DFT results

the reaction Ni(CH2CHCH2)2* → Ni(CH2CHCH2)(CH2CHCH)* + H* on Si-terminated NiSi2(111) precovered with 5.2 CH2CHCH2 per nm², 1.15 nm² cell by rev-vdW-DF2 (remark: this method missed its lab check on clean surfaces' barriers; the layer has a lower arrangement that the search missed; the layer rearranges into a higher form than its reference, and a lower one may exist; the search may have missed a lower arrangement of the layer; it binds differently on the clean surface) -> difference in gas-referenced transition-state energy between the covered and clean surfaces (covered − clean) 2.77 eV
Zn2SiO4 (amorphous), reaction Si-O + H2 → Si-H + H-O of one molecule with one Si-O bond, one typical site, d(Si–O) = 1.68 Å, ∠Si–O–X = 87°, 108° and 108° to this bond, attacked Si coordination 4 O, leaving O coordination 1 Si + 3 Zn by PBE0-D3(BJ) on r2SCAN+rVV10 geometries (remark: a learned potential made the glass; reducing the cations instead may be far more favourable; the highest of 2 saddles) -> calculated electronic gap of the cell at k = 0 in the transition state (TS) 4.75 eV
Al,Y-codoped polar orthorhombic (Pca2_1) HfO2 with Al on 3.12% and Y on 3.12% of the cation sites and compensating vacancies on 1.56% of the O sites, fully relaxed, one Hf30AlYO63 special quasirandom structure (SQS), single-domain, x_1 along the long axis and x_3 along P, with P referenced to fluorite by hybrid DFT (HSE06) (remark: not checked against measurements) -> piezoelectric coefficient d33 -1.9 pm/V, piezoelectric coefficient d31 -5.4 pm/V, piezoelectric coefficient d32 -1.1 pm/V, piezoelectric coefficient d15 -4.6 pm/V, piezoelectric coefficient d24 6.3 pm/V, film piezoelectric modulus d33,f under substrate clamping, along c -3.42 pm/V
SiF3CH3/Ti5Si3(0001) with mixed Si/Ti termination by detailed balance with unit sticking on r2SCAN+rVV10//rev-vdW-DF2 (remark: the same calculation in rev-vdW-DF2 missed its lab check on binding energies; run without spin, with rev-vdW-DF2's change with spin added; the program warned about an electronic state) -> log10 of the rate constant for desorption in s⁻¹ at 200 °C 1.3, log10 of the rate constant for desorption in s⁻¹ at 300 °C 4.0, log10 of the rate constant for desorption in s⁻¹ at 400 °C 5.9
silicon, (Au_{Si}–In_{Si}) defect complex, Q = -1, S = 1/2, point group ~Cs by r2SCAN on HSE06 geometries -> combined contribution of all gold atoms to the net spin magnetisation 0.16 electrons, combined contribution of all indium atoms to the net spin magnetisation 0.01 electrons, combined contribution of all silicon atoms to the net spin magnetisation 0.83 electrons
amorphous In-Ga-Zn-O (In:Ga:Zn = 2:3:1), O atom (bonded to 1 In and 2 Ga at 1.86 to 2.10 Å), pristine structure from quench run 4 by LAK on r2SCAN geometries (remark: such values missed their lab check; a learned potential made the glass) -> ¹⁷O C_Q 4.92 MHz
the gas-phase dissociative ionization e⁻ + Fe(C2Me2)(CO)4 → Fe(CO)4⁺ + MeC≡CMe + 2 e⁻, C2Me2: 2-butyne by r2SCAN-D4//ωB97X-D3(BJ) (remark: not checked against measurements; the double hybrid and the other functionals disagree; a ground state's spin is unsure) -> 0 K thermochemical limit for the reaction 9.02 eV
polar orthorhombic (Pca21) Hf0.5Zr0.5O2 with Zn on 3.12% of the cation sites and compensating vacancies on 1.56% of the O sites, (111) film at 0% biaxial strain, one quasi-random Zr16Hf15ZnO63 cell, uniform polarization reversal through the tetragonal structure by DFT (r2SCAN) (remark: the same calculation in r2SCAN+rVV10 missed its lab check; real films switch at far lower fields) -> intrinsic switching field from the maximum slope of the energy path, forward 11.1 MV/cm, homogeneous-switching coercive field from the path's steepest slope, backward 10.5 MV/cm
aqueous [TiO(C6H4NO2)(OH)3]²⁻, distorted octahedral, singlet, ligand bound by 1 carboxyl O and 1 ring N; ligand, in any protonation state: picolinate by B3LYP-D4/C-PCM with no outer waters -> maximum harmonic vibrational wavenumber 3821 cm-1
amorphous In-Zn oxide (In:Zn = 5:1), In atom (bonded to 4 O and 1 H; to 5 O without the defect; 2.27 Å from the defect) at an O vacancy holding one H (charge +1; as H on metal; the missing O was bonded to 2 In and 2 Zn; nearest metals Zn at 1.9 Å, In at 2.2 Å, In at 2.3 Å, Zn at 2.7 Å and In at 3.8 Å) by DFT (r2SCAN) (remark: not checked against measurements; a learned potential made the glass; without the cell's charged background, about 0.2 eV higher per unit of positive charge; with the core hole its sign may differ) -> initial-state In 1s binding energy relative to the average for indium in the defect-free film 0.32 eV, In 1s BE shift (initial state only, same atom, defective minus pristine) 0.42 eV
amorphous InGaZnO4 with 6.9 OH per nm², C atom (in C5H14NOSn; bonded to 3 H and C; one of 2 alike) of the adsorbed product of the step O-Sn(iPr)(NMe2)2* + H2O → O-Sn(iPr)(NMe2)(OH)* + HNMe2 (earlier: Sn(iPr)(NMe2)3 binds at O-H and loses NMe2 as HNMe2), coverage 0.86 per nm² by r2SCAN ΔSCF on r2SCAN+rVV10 geometries (remark: not checked against measurements; one small patch, and a learned potential made the glass; the surface is metastable, as it has a lower form; the product may have lower forms) -> core-level C 1s binding-energy shift (relative to C bonded to 3 H and C in gaseous Sn(iPr)(NMe2)3) -0.50 eV, initial-state part of the C 1s shift (relative to C bonded to 3 H and C in gaseous Sn(iPr)(NMe2)3) 0.20 eV, final-state (screening) part of the C 1s shift (relative to C bonded to 3 H and C in gaseous Sn(iPr)(NMe2)3) -0.70 eV
Sn–O bond cleavage in Sn(OH)-OSnOH (a cluster model of SnO) by HF in aqueous solution, 3 added explicit waters, c(etchant) = 1 mol/L, via initial addition of the new group to the metal by LC-ωPBE-D3(BJ)/SMD//B3LYP-D4 (remark: this method missed its lab check; the change with temperature is unreliable; rough, as its top isn't a saddle; the metal has fewer neighbors than in many solids, so may react far more easily than its film; the metal may hold too few waters; ωB97M-V's barriers on metals are below measured ones; forms with a further bridge, which can be much lower, were left out) -> log10 of the Eyring rate constant per bond (s⁻¹) at 80 °C and 1 M etchant 8.3
Cl_i defect in amorphous In-Ga-Zn oxide, cation ratio In:Ga:Zn = 4:1:1, site average, EF at the conduction-band edge, referenced to ½Cl2 by hybrid DFT (HSE06) (remark: a learned potential made the glass; not checked against measurements) -> E^f (q = -1) -0.56 eV
LaF3 (0001), ligand transfer F* + ZrCl4 → Cl* + ZrFCl3, which hands Cl to a top La atom (originally bonded to 9 F), cell area 1.33 nm² by RPBE//r2SCAN+rVV10 (remark: r2SCAN+rVV10 missed its lab check on barriers; a higher saddle may lie on the way; a lower path may exist) -> reaction barrier with respect to the adsorbed reactant 0.27 eV, energy of the TS referenced to the separated reactants 0.26 eV, reverse activation barrier relative to the adsorbed products 0.56 eV, largest cumulative energy rise from any state to a later one on the reaction and desorption pathway 0.27 eV
V_N–2H complex near the Al2SiO5/GaN(0001) interface, at a depth of 1.5 Å in GaN, measured from interface 1 between its Ga face (0001) and Al2SiO5 by hybrid DFT (HSE06) (remark: one site in one model; a metastable level; the defect moves or rebonds away from this site; includes a wider rearrangement of the stack; this method missed its lab check) -> defect transition level (+3/+2) above EV of GaN 2.57 eV
Mo3Al intermetallic (#223), lanthanum diffusion by exchange with a vacancy, on the Mo sublattice, in a pair with one Mo vacancy by PBEsol on r2SCAN geometries (remark: the same calculation in r2SCAN missed its lab check) -> activation energy for diffusion with a frozen-in vacancy concentration 2.36 eV
tantalum (#229), Pd_Ta at a ⟨100⟩-type edge dislocation, dislocation with b = ⟨100⟩ lying along ⟨011⟩ in the (011) slip plane, defect–image distance 9.3 Å along the line by RPBE on PBEsol geometries (remark: the same calculation in r2SCAN missed its lab check) -> segregation energy to the dislocation, sign chosen so that positive means attraction 0.77 eV
HfSiO4 (I41/amd), La on Hf's site next to Y on Hf's site, charge 0, spin 1, about C1 symmetry, nucleus: Hf with 8 O at 2.03 to 2.29 Å, 2.09 Å from the atom with the most spin by hybrid DFT (HSE06) (remark: the defect's images may have set the spin's place) -> N↑ − N↓ in the atom's Voronoi cell -0.013 electrons, l = 0 projected spin population in the atom's PAW sphere -0.001 electrons, atomic p spin population ρp (PAW sphere) -0.001 electrons, d-orbital spin population in the atom's PAW sphere -0.012 electrons
(10-10) surface of β-Si3N4 bearing 4.5 NH2 and 4.5 NH per square nanometer, gain peak (mostly the N-H stretch of NH bonded to two Si; the higher in wavenumber of 2 such) in the infrared difference spectrum (after less before, reacting groups only, field normal to the surface, 20 cm-1 line width) of the step N-H* + Hf(NMe2)4 → N-Hf(NMe2)3* + HNMe2, simulation cell of 1.3 nm² by r2SCAN+rVV10 (remark: not checked against measurements; the product may have lower forms) -> gain in integrated IR intensity per cell, taken as that of one line of matching height 23 km/mol
niobium monocarbide (#225), under [110] uniaxial tensile stress by DFT (PBEsol) (remark: past the first instability in r2SCAN) -> tensile Cauchy stress σ at a strain of 25% 54.3 GPa, tensile Cauchy stress σ at a strain of 27.5% 57.1 GPa, tensile Cauchy stress σ at a strain of 30% 59.3 GPa, tensile Cauchy stress σ at a strain of 32.5% 60.9 GPa, tensile Cauchy stress σ at a strain of 35% 62.1 GPa, tensile Cauchy stress σ at a strain of 37.5% 62.8 GPa
P21/c monoclinic phase of ZrO2 with Sc dopants on 12.5% of cation sites and Mo co-dopants on 6.25%, fully relaxed, single Zr26Sc4Mo2O64 SQS by r2SCAN+rVV10 -> effective CN of O 3.3, mean bond length of oxygen atoms 2.120 Å
hydroxylated α-Al2O3(0001), with 15.3 bridging OH per nm², reaction O-WCl4* + H2O → O-WCl3(OH)* + HCl (co-reactant's ligand exchange; following O-H* + WCl5 → O-WCl4* + HCl; the grafted W is bonded to one O of the surface), 1.37 nm² cell by HSE06-D3(BJ)//r2SCAN+rVV10 (remark: r2SCAN+rVV10 missed its lab check on barriers) -> activation energy with respect to the adsorbed reactant 0.87 eV, apparent barrier referenced to separated reactants 0.28 eV, Ea,rev (from adsorbed products) 0.53 eV, max(Ej − Ei) over all states i and later states j of the reaction path, including the desorbed state 0.91 eV
MoF6 adsorbed on Si0.5Ge0.5(100) terminated by OH at every dimer Si and H at every dimer Ge, on alternating sides of the row, coverage 0.82 per nm², reacted: split into MoF5 (on Ge) and F (on Si), 1 Mo-F bond opened by HSE06-D3//r2SCAN+rVV10 (remark: not checked against measurements; one random arrangement of the alloy; other products may be lower) -> ΔE_ads, reactive, from the gas phase (exothermic < 0) -1.41 eV
amorphous In2O3, O atom (bonded to 4 In at 2.13 to 2.19 Å), defect-free, quenched sample 5 by LAK on r2SCAN geometries (remark: such values missed their lab check; a learned potential made the glass) -> ¹⁷O C_Q -0.80 MHz